DFT results

non-crystalline HfO2 with 6.7 surface OH groups per square nanometer, reaction HfCl4 → HfCl3* + Cl* at a full inhibitor layer of bis(dimethylamino)dimethylsilane (bound by SiMe2(NMe2)2 + H* → SiC4H12N* + C2H7N; 1.7 per nm²), 1.19 nm² cell; r²SCAN+rVV10 (remark: includes a rearrangement of the surface; one patch of a glass that a learned potential made); r‡(Hf–O) for the reacting atoms 2.06 angstrom; shorter reacting Cl-Hf distance at the transition state 2.63 angstrom; longer forming-or-breaking Cl-Hf distance at the TS 4.37 angstrom
SiOCN glass (H atomic fraction 11%, model stoichiometry Si40O40N18C10H14), one Xe atom, at one cell's lowest site, centred 2.95 Å from the nearest atom of the undisturbed glass, closest contact Xe to H 2.97 Å, at rest; r²SCAN+rVV10 (remark: the glass is a bond-switching model); Bader effective charge of xenon 0.02 e; maximum displacement d_max of any glass atom 0.97 angstrom; strain energy of the glass network 0.00 eV
gas-phase reaction Hf(NMe2)3(NEt2) → Hf(NMe2)2(NEt2) + NMe2; PBE0-D3(BJ); Hf-N bond distance to the departing ligand in the reactant complex 2.043 angstrom; overall Wiberg-Mayer bond order between the leaving ligand and the rest of the complex 0.93; relaxed force constant of the breaking bond 288 N/m; q_Bader(leaving ligand) in the reactant -0.62 e; electronic dissociation energy to unrelaxed fragments 401 kJ/mol
amorphous In-Ga mixed oxide with a molar In-to-Ga ratio of 3:1, O atom (bonded to 4 In; 2.49 Å from the defect) at interstitial H (charge -1; as H on metal; nearest metals In at 1.8 Å, In at 1.9 Å, Ga at 3.1 Å, In at 3.2 Å and In at 3.4 Å); HSE06 on r²SCAN geometries (remark: such values missed their lab check; a learned potential made the glass; usually not the lowest form at this charge; includes a lasting rearrangement of the glass); ¹⁷O quadrupolar coupling constant C_Q -3.08 MHz
first TS on the Si–Ge cleavage pathway for water attack on the SiGe model cluster SiH2(OH)-Ge(SiH3)3 in aqueous solution, 3 further explicit waters, in pure water, associative path; at this point: Si-O forms; B3LYP-D4/C-PCM (remark: the vibrations don't confirm a saddle); length of the Si–Ge bond to the leaving group 2.476 angstrom; modulus of the imaginary frequency ωi 16 cm⁻¹; silicon–oxygen separation along the forming bond 2.128 angstrom; angle θ between the incipient bond and the bond to the leaving group (LG) 178 degrees
gas-phase reaction Zn(C2H5)Cl → Zn(C2H5) + Cl; r²SCAN-D4//PBE0-D3(BJ) (remark: not checked against measurements); molar enthalpy of reaction at 298 K 449.5 kJ/mol
fluorite CaF2, interstitial Zn, with the pure elements as reservoirs; rev-vdW-DF2 with HSE06 band edges (remark: a lower state may be missing; not checked against measurements); ΔHf (EF = E_VBM + Eg/2) 2.52 eV; most stable charge state with the Fermi level at midgap 2 e
added Au atom in a-Ta50C25N25, relaxed from the largest voids, mean over sites; r²SCAN (remark: this method missed its lab check; a learned potential made the glass; other atoms move most in some hops; single hops understate the barrier to diffusion); lowest barrier for a single hop 2.12 eV; E_sol at the saddle point of the easiest hop, referenced to bulk Au 3.65 eV
F in place of one Mo atom 2.4 Å below the Si-terminated Mo3Si(110) surface; RPBE on rescaled rev-vdW-DF2 geometries (remark: the same calculation in rev-vdW-DF2 missed its lab check on pure metals); F_Mo defect formation energy with chemical potentials fixed by gas-phase HF minus ½ H2 for F and the elemental solid for Mo 3.55 eV; energy change on moving the impurity to this site from an equivalent site 4.1 Å below the surface -0.18 eV
cerium-doped HfO2 in the polar Pca2_1 phase, Ce on 6.25% of cation sites, (001) film at -2% biaxial strain, one quasi-random Hf30Ce2O64 cell, uniform polarization reversal with the polar and spacer layers swapping roles; GGA-PBEsol (remark: the same calculation in r2SCAN+rVV10 missed its lab check; real films switch at far lower fields); Ec (intrinsic, max. path slope, forward) 16.9 MV/cm; intrinsic coercive field for backward switching, from the steepest slope of the energy path 16.8 MV/cm
clean Mo(110), Cl atom (bonded to 3 Mo of the surface; one of 2 alike) of the adsorbed product of the step MoO2Cl* → MoO2* + Cl* (earlier: MoO2Cl2 dissociates at its bond to Cl), coverage 0.89 per nm²; RPBE ΔSCF on r²SCAN+rVV10 geometries (remark: its lab check passed, but had no case like this; the product may have lower forms); Cl 2p3/2 core-electron binding energy (CEBE) from EF on a scale anchored to one measured line 199.45 eV
Pd5CdSe in P4/mmm, no. 123, r2SCAN structure; HSE06 + Boltzmann transport with a constant mean free path (remark: the same calculation in r2SCAN missed its lab check; a component's sign depends on the scattering that is assumed); low-field ordinary Hall constant at 295 K for a field applied along the a direction (positive if hole-like) 5.51 ×10⁻¹⁰ m³/C; ordinary weak-field Hall coefficient at 295 K with the field along the c axis (negative for electron-like carriers) -3.16 ×10⁻¹⁰ m³/C; ordinary ⟨RH⟩ (295 K, B → 0, orientation average) 2.62 ×10⁻¹⁰ m³/C
one Ti atom on suspended single-layer 1H-MoTe2 containing one Mo vacancy, at its deepest site; r²SCAN+rVV10; vertical distance from the sheet midplane 0.00 angstrom; net atomic charge of Ti from Bader analysis 1.42 e; μ_Ti (Hirshfeld) 0.21 Bohr magnetons; net spin magnetization 2 Bohr magnetons; nearest-neighbor Ti–Te distance 2.73 angstrom
fifth intermediate in the aqueous cleavage of the Si-N bond of Si(NH2)3-NHSiH3 (a cluster model of silicon nitride) by water (helped by NH4⁺), 3 further explicit waters, etchant at 1 mol/L, associative path; at this point: adduct; ωB97M-V/SMD//B3LYP-D4; Wiberg index of the scissile Si–N bond to the leaving group 0.39; q_IAO(central Si) 1.71 e; IAO charge on the leaving N -0.94 e; Wiberg bond index of the newly formed Si–O bond 0.84
wurtzite AlN in P63mc, Zn migration by the interstitial mechanism, path: the lowest for long-range travel within one plane, charge 0; HSE (remark: not checked against measurements); migration energy ΔEm 0.43 eV
isolated S⁰–Rb⁰ atom pair, lowest electronic state found, head-on collision, by centre-of-mass energy; scalar-relativistic PBE0 (remark: not checked against measurements); r_min at 1000 eV 0.527 angstrom; r_min at 3000 eV 0.3504 angstrom
Mg-Si codoped zincblende GaN with 25% and 25% of the cations replaced, respectively, stress-free, one quasi-random Ga24Mg12Si12N48 cell; LDA (remark: the same calculation in HSE06 missed its lab check); computed band gap (counting any defect levels) 1.95 eV
Ir(111) slab with a p(2×2) array of O adatoms in threefold fcc positions (¼ monolayer), surface O atom (bonded to Ir, and to Si of the adsorbate; 0.9 Å above the adsorbate-free surface's top heavy atom) beside reacted SiH(NMe2)3 (rearranged), coverage 0.98 per nm²; PBEsol ΔSCF on r²SCAN+rVV10 geometries (remark: its lab check passed, but had no case like this; other products may be lower); O 1s core-electron binding energy (CEBE) from EF on a scale anchored to one measured line 530.39 eV
second intermediate in the aqueous cleavage of the Si-N bond of Si(OH)3-NHSiH3 (a cluster model of silicon nitride) by F⁻ with NH4⁺, 3 further explicit waters, etchant at 1 mol/L, its parts already together, associative path; at this point: adduct; B3LYP-D4/C-PCM; length of the Si–N bond to the leaving group 1.989 angstrom; internuclear separation R(Si–F) of the new bond 1.707 angstrom; angle of the new bond relative to the bond to the leaving group 177 degrees
an isolated pair of neutral Al and Sn atoms, lowest electronic state found; scalar-relativistic r²SCAN; relative energy E_rel of the second-lowest vs. the lowest electronic configuration found at 1.1 Å 0.28 eV; relative energy E_rel of the second-lowest vs. the lowest electronic configuration found at 1.2 Å 0.49 eV; relative energy E_rel of the second-lowest vs. the lowest electronic configuration found at 1.3 Å 0.69 eV; relative energy E_rel of the second-lowest vs. the lowest electronic configuration found at 1.4 Å 0.89 eV; relative energy E_rel of the second-lowest vs. the lowest electronic configuration found at 1.8 Å 0.86 eV; relative energy E_rel of the second-lowest vs. the lowest electronic configuration found at 2 Å 0.15 eV
diamond cubic Si, Fe–In complex (Fe_i–In_Si), charge 0, spin 3/2, about C2v symmetry, nucleus: Si with 4 Si at 2.35 to 2.36 Å, 4.57 Å from the atom with the most spin, mean of 2 alike; HSE (remark: the isotropic part lacks core polarization); isotropic ²⁹Si hyperfine parameter A_iso -3.16 MHz; ²⁹Si dipolar hyperfine coupling T (A∥ = a_iso + 2T) -0.33 MHz
reaction RuCl4(g) + Si2H6(g) → Ru(s) + 2 SiCl2(g) + 3 H2(g); optB88-vdW//rev-vdW-DF2 (remark: this method missed its lab check, putting depositions too far uphill); electronic contribution to the reaction energy -2.27 eV; thermodynamic driving force as ΔG of reaction at 200 °C, each gas at 1 bar -4.19 eV; thermodynamic driving force as ΔG of reaction at 300 °C, each gas at 1 bar -4.55 eV; thermodynamic driving force as ΔG of reaction at 400 °C, each gas at 1 bar -4.91 eV
4H-SiC with SiO2 films on its polar faces, Si atom (bonded to 1 H at 1.48 Å and 3 C at 1.86 to 1.88 Å; bonded to the added H; 0.9 Å into the 4H-SiC from the interface at the Si face (0001) of 4H-SiC) at interstitial H (charge 0; spin moment 1 μB; 0.6 Å into the amorphous SiO2 from the interface at the Si face (0001) of 4H-SiC) in a stack; PBEsol ΔSCF on HSE06 geometries (remark: atoms' shifts narrowly missed their lab check; one small model of the interface; the mean of any spin-split line; the frozen core made Si's shifts 12% too large in test molecules); Si 2p BE shift (reference: mean peak position inside defect-free 4H-SiC) -0.28 eV
gas-phase reaction Ir(MeCp)(CO)2 + H2 → IrH(CO)2 + MeCpH; ωB97M-V//PBE0-D3(BJ) (remark: not checked against measurements); reaction enthalpy change, ΔH_rxn (298 K) 210.8 kJ/mol; reaction Gibbs free energy at 298 K and 1 bar 190 kJ/mol; reaction Gibbs free energy at 500 K and 1 bar 175 kJ/mol; reaction Gibbs free energy at 700 K and 1 bar 161 kJ/mol
amorphous InGaZnO_x (In/Ga/Zn molar ratio 5/1/6), Zn atom (bonded to 3 O and 1 H; to 4 O without the defect; 1.72 Å from the defect) at interstitial H (charge -1; as H on metal; nearest metals Zn at 1.7 Å, Zn at 1.7 Å, Ga at 2.8 Å, Zn at 3.0 Å and In at 3.1 Å); r²SCAN (remark: not checked against measurements; a learned potential made the glass; usually not the lowest form at this charge; without the cell's charged background, about 0.2 eV higher per unit of positive charge; with the core hole its sign may differ); initial-state zinc 1s core-electron binding energy minus its mean value in the film without defects 0.32 eV; change in the atom's initial-state Zn 1s binding energy on introducing the defect 0.34 eV
gas-phase ion-pair formation e⁻ + Ru(chd)(CO) → Ru(CO)⁻ + chd⁺ + e⁻, chd: 1,3-cyclohexadiene; B2GP-PLYP-D3(BJ)//ωB97X-D3(BJ) (remark: not checked against measurements; spin-contaminated); thermochemical reaction threshold ΔE(0 K) 9.90 eV
isolated Y⁰–Hg⁰ atom pair, lowest electronic state found, positive if the Hg end is positive; scalar-relativistic r²SCAN; μ at 0.35 Å separation -1.39 D; μ at 0.4 Å separation -4.31 D; μ at 0.45 Å separation -1.61 D; μ at 0.5 Å separation -1.88 D; μ at 0.6 Å separation -2.50 D; μ at 0.7 Å separation -5.91 D
aqueous reaction SiF3-NHSiH3 + F⁻ (Si–N cleavage, SiN_x cluster model), 1 further explicit water, etchant at 1 mol/L, associative path; DLPNO-CCSD(T)/CBS//B3LYP-D4 plus ωB97M-V/SMD solvation (remark: this method missed its lab check; with so few waters the separated reactants lie too high, so the etchant seems too reactive); free energy of the product complex with respect to the isolated reactants at 25 °C -91.2 kJ/mol
amorphous InGaZnO_x (In/Ga/Zn molar ratio 3/1/2), Ga atom (bonded to 4 O at 1.83 to 1.90 Å) (the higher in coupling of 2 such), defect-free, quenched sample 7; LAK on r²SCAN geometries (remark: such values missed their lab check; a learned potential made the glass); ⁷¹Ga C_Q 18.8 MHz
amorphous SiO2 with 4.1 OH per nm², etch step (*O)SiF3 + HF(g) → *OH + SiF4(g) (HF breaking the last Si-O back bond, with a neighbouring group of the surface as the proton's relay; once the site has reacted with 2 HF), at a site where one Si atom starts bonded to F at 1.56, F at 1.57, F at 1.57, O at 1.60 Å, 1.45 nm² cell; transition-state theory on r²SCAN+rVV10 (remark: this method missed its lab check on barriers; a lower path may exist; one patch of a glass that a learned potential made; one site of one small amorphous model; the surface is metastable, as it has a lower form); log10 of the rate in s⁻¹ at which a free site reacts over the barrier with the gas at 1 Torr, 250 °C 0.5; log10 of the rate in s⁻¹ at which a free site reacts over the barrier with the gas at 1 Torr, 600 °C 0.9; log10 of the surface reaction rate constant in s⁻¹ at 25 °C, from the adsorbed state -0.4; log10 of the surface reaction rate constant in s⁻¹ at 250 °C, from the adsorbed state 4.6; log10 of the surface reaction rate constant in s⁻¹ at 600 °C, from the adsorbed state 7.2
amorphous InGaZnO_x (In/Ga/Zn molar ratio 2/2/1), O atom (bonded to 1 In, 1 Ga and 1 Zn at 1.85 to 2.01 Å), defect-free, quenched sample 7; r²SCAN (remark: such values missed their lab check; a learned potential made the glass); ¹⁷O quadrupolar coupling constant C_Q 4.93 MHz; electric field gradient asymmetry parameter 0.34
decomposition Si3H8* → SiH3SiH2SiH2* + H* over Si-terminated PtSi(011), indexed with b < a < c; RPBE//rev-vdW-DF2 (remark: not checked against measurements); reaction energy at infinite separation of the adsorbed species -1.36 eV